HSE06 on r²SCAN geometries gives a Zn atom (bonded to 4 O; 3.83 Å from the defect) at an O vacancy (charge +2; the missing O was bonded to 3 In; nearest metals In at 2.5 Å, In at 2.5 Å, In at 2.5 Å, In at 3.3 Å and Zn at 3.4 Å) in a-InGaZnO (In:Ga:Zn = 2:1:2) (remark: such values missed their lab check; a learned potential made the glass; includes a lasting rearrangement of the glass) a ⁶⁷Zn quadrupole coupling C_Q (eQV_zz/h) of -25.4 MHz.
r²SCAN on r²SCAN+rVV10 geometries predicts that an S atom (bonded to 3 O and C) of intact adsorbed MeSO3H on bare Mo(110) (coverage 0.89 per nm²) (remark: at best metastable, as a reacted form is lower) has an atoms-in-molecules (AIM) charge on S in the ground state of 3.11 e, a q_Bader(S) with the core hole (hole charge included) of 2.14 e and a number of electrons gained by the adsorbate on core-hole formation from Bader analysis, which overestimates the charge transfer of 0.64.